At the HSEsol level, NaInS2 (space group R-3m) shows a calculated smallest direct gap of 2.979 eV.